crystal	system	method	remark	vacuum-aligned lowest empty level of the slab after reaction and purge of any gaseous product [eV]
(110)-oriented Si surface capped with H atoms	reaction SiH3CH3(g) + H* → SiH2CH3* + H2(g) (exchange with a surface group; the molecule's Si atom gives one of its own H atoms to the leaving group, and takes the surface's) at a surface Si atom, simulation cell of area 1.25 nm²	r2SCAN+rVV10	its k-points omit Γ, so the gap may be too wide	-3.11